Computed values

r2SCAN+rVV10 predicts that C7H9CuNO7P2 in P-1, no. 2 has a splitting between the top valence band and the next same-spin band of 0.05 eV.
DFT (r2SCAN) gives La3Pt2Zn2Ge4 in Immm a volume-normalised absorption cross-section of a small spherical particle in water over 400–700 nm of 13 μm²/μm³ and a volume-normalised absorption cross-section of a small spherical particle in water over 700–1350 nm of 6.5 μm²/μm³.
DFT (r2SCAN) predicts that Ti6RhZn in Pm-3, no. 200 has a mean Bader charge on titanium atoms of 0.70 e, a mean Bader charge on rhodium atoms of -2.52 e and a mean Bader charge on zinc atoms of -1.66 e.
DFT (r2SCAN) predicts that SrRh2Zn in R-3m, no. 166 has an Im ε_inter at ħω = 0.5 eV of 48, an Im ε_inter at ħω = 0.75 eV of 64, an Im ε_inter at ħω = 1 eV of 30, an Im ε_inter at ħω = 1.25 eV of 24, an Im ε_inter at ħω = 1.5 eV of 17 and an Im ε_inter at ħω = 2 eV of 11.
DFT (r2SCAN) gives LaIr5 in P6/mmm an Im ε_inter at ħω = 3 eV of 15 and an Im ε_inter at ħω = 5 eV of 8.7.
DFT (r2SCAN) predicts that Pb3Mg3(TeO6)(PO4)2 in P321, no. 150 has a Pugh's ratio B/G of 2.79, a longitudinal acoustic velocity of 4.46 km s⁻¹, a transverse sound velocity of 2.20 km s⁻¹, an average acoustic velocity of 2.46 km s⁻¹, a Debye characteristic temperature of 305 K and a minimum lattice thermal conductivity of 0.85 W/m-K.
DFT (r2SCAN) predicts that V5FeRu4 in P4/mmm, no. 123 has a mean imaginary dielectric constant ε₂ due to interband transitions at wavelengths of 800 to 2500 nm of 37.
r2SCAN+rVV10 predicts that C9H9ClCuN5 in P-1, no. 2 has an elastic stiffness C11 of 27.1 GPa, an elastic stiffness C12 of 12.2 GPa, an elastic stiffness C13 of 15.8 GPa, an elastic stiffness C22 of 32.5 GPa, an elastic stiffness C23 of 37.2 GPa and an elastic stiffness C33 of 72.9 GPa.
DFT (r2SCAN) gives Pd2CuZn in Fm-3m a formation energy from the elements of -0.42 eV atom⁻¹.
DFT (r2SCAN) predicts that MgAg6In in Amm2 has a silver 4d occupation number per atom of 9.8, an Ag 4d-band center vs. E_F (occupied states) of -5.16 eV, an indium 5s occupation number per atom of 1.4, an In 5s-band center vs. E_F (occupied states) of -6.21 eV, an indium 5p occupation number per atom of 2.9 and an In 5p-band center vs. E_F (occupied states) of -3.31 eV.
r2SCAN+rVV10 gives As2Se3 in P-1, no. 2 a shortest As–Se distance of 2.39 angstrom.
DFT (r2SCAN) gives ordered Zr0.5Ti0.5Cr2 in F-43m, no. 216 a Re ε_r at 633 nm wavelength of 0.03 and an imaginary part of the dielectric function at 633 nm of 33.
r2SCAN+rVV10 gives Sr6Cu3P5 in P4_2mc, no. 105 a shortest Cu–P distance of 2.13 angstrom and a shortest Sr–P distance of 2.87 angstrom.
DFT (r2SCAN) gives LiSrRhH6 in F-43m, no. 216 an electron effective mass for density of states calculations of 1.1 m_e, a 300 K effective density of conduction-band states N_C of 2.9e+19 per cm³, an energy separation to the next conduction band of 3.09 eV, an effective mass (holes) of 27 m_e and an E(VB) − E(VB−1) of 0.00 eV.
r2SCAN+rVV10 gives BaLa5Te8 in I-4, no. 82 a Te 5s-band center vs. E_F (occupied states) of -12.07 eV, a tellurium 5p occupation number per atom of 4.6 and a Te 5p-band center vs. E_F (occupied states) of -3.74 eV.
r2SCAN+U predicts that FrNp3O9 in P-1 has a largest sphere-integrated spin magnetisation of 1.80 Bohr magnetons.
DFT (r2SCAN) predicts that HfZr5In6 in Immm, no. 71 has an Im ε_inter at ħω = 3 eV of 16 and an Im ε_inter at ħω = 5 eV of 13.
DFT (r2SCAN) predicts that Y3ZrAl8 in R3m, no. 160 has a density of states at the Fermi level of 0.37 per eV per atom.
r2SCAN+U predicts that Co(VO)2(PO4)2 in P2_1/c, no. 14 has a pressure coefficient of the band gap dE_g/dP of -21.4 meV/GPa, a computed ∂E_g/∂(ln V) of 2.17 eV, a computed volume deformation potential of the minimum direct band gap of 2.11 eV, a relative change in magnetic moment per unit volumetric strain, (dM/M)/(dV/V) of 0.10 and an incompressibility K of 101 GPa.
DFT (r2SCAN) gives MgBeH4 in I4_1/amd, no. 141 a m_e* (∥ ab) of 0.51 m_e and an electron m* (∥ c) of 0.38 m_e.
r2SCAN+rVV10 gives RbTl2SmBr6 in R3, no. 146 a shortest Sm–Br distance of 2.84 angstrom, a shortest Tl–Br distance of 3.25 angstrom and a shortest Rb–Br distance of 3.29 angstrom.
DFT (r2SCAN) gives Sc8CoAu2 in C2/m, no. 12 a cell volume per atom of 20.9 Å^3/atom.
r2SCAN shifted to the HSE06 gap gives Rb2CuAuH6 in I4/mmm, no. 139 an ordinary index n_o at 589 nm (E ⊥ c) of 2.82 and a RI at 589 nm (along c) of 1.96.
DFT (r2SCAN) predicts that TiVMo14 in Cmmm has a perceptual lightness L* of 82, a CIE 1976 a* coordinate of 0.00, a CIE b* of 2 and a CIELAB chroma C* of 2.